Calculated properties

At the r²SCAN+rVV10 shifted to the HSE06 gap level, Ba8AgBi5 [I-4] shows a calculated optical absorption onset relative to Eg of 0.10 eV, an absorption threshold for vertical transitions at α = 10 μm⁻¹ of 1.45 eV, a 589 nm absorption coefficient due to k-conserving transitions of 33 per μm and a limiting efficiency of a 0.5-micrometre-thick solar cell based on the direct absorption spectrum of 29.5 %.

According to r²SCAN shifted to the HSE06 gap, Ag2V2O7 [C2/m] has a calculated optical absorption onset relative to Eg of 0.20 eV, an absorption threshold for vertical transitions at α = 10 μm⁻¹ of 1.55 eV, a 589 nm absorption coefficient due to k-conserving transitions of 37 per μm and a limiting efficiency of a 0.5-micrometre-thick solar cell based on the direct absorption spectrum of 26.4 %.

At the r²SCAN shifted to the HSE06 gap level, Pr2ThS5 [Pnma] (remark: 4f levels left out) shows a calculated optical absorption onset relative to Eg of 0.54 eV, an absorption threshold for vertical transitions at α = 10 μm⁻¹ of 3.64 eV, a 589 nm absorption coefficient due to k-conserving transitions of 0.00 per μm and a limiting efficiency of a 0.5-micrometre-thick solar cell based on the direct absorption spectrum of 9.0 %.

According to r²SCAN+rVV10 shifted to the HSE06 gap, CsNa2PSe4 [I-42m] has a calculated optical absorption onset relative to Eg of 0.65 eV, an absorption threshold for vertical transitions at α = 10 μm⁻¹ of 4.14 eV, a 589 nm absorption coefficient due to k-conserving transitions of 0.00 per μm and a limiting efficiency of a 0.5-micrometre-thick solar cell based on the direct absorption spectrum of 2.3 %.

At the r²SCAN+U+rVV10 shifted to the HSE06 gap level, CrSbI6 [C2, #5] shows a calculated optical absorption onset relative to Eg of 0.24 eV, an absorption threshold for vertical transitions at α = 10 μm⁻¹ of 2.33 eV, a 589 nm absorption coefficient due to k-conserving transitions of 1.2 per μm and a limiting efficiency of a 0.5-micrometre-thick solar cell based on the direct absorption spectrum of 23.0 %.

According to r²SCAN shifted to the HSE06 gap, NpZr3N6 [R-3, #148] has a calculated optical absorption onset relative to Eg of 0.38 eV, an absorption threshold for vertical transitions at α = 10 μm⁻¹ of 3.03 eV, a 589 nm absorption coefficient due to k-conserving transitions of 0.00 per μm and a limiting efficiency of a 0.5-micrometre-thick solar cell based on the direct absorption spectrum of 9.9 %.

According to r²SCAN shifted to the HSE06 gap, Ca2RhH5 [I4mm] has a calculated optical absorption onset relative to Eg of 0.00 eV, an absorption threshold for vertical transitions at α = 10 μm⁻¹ of 1.77 eV, a 589 nm absorption coefficient due to k-conserving transitions of 17 per μm and a limiting efficiency of a 0.5-micrometre-thick solar cell based on the direct absorption spectrum of 32.6 %.

According to r²SCAN+U shifted to the HSE06 gap, CoV(PO4)2 [P21/m, #11] has a calculated optical absorption onset relative to Eg of 0.38 eV, an absorption threshold for vertical transitions at α = 10 μm⁻¹ of 3.28 eV, a 589 nm absorption coefficient due to k-conserving transitions of 0.00 per μm and a limiting efficiency of a 0.5-micrometre-thick solar cell based on the direct absorption spectrum of 10.7 %.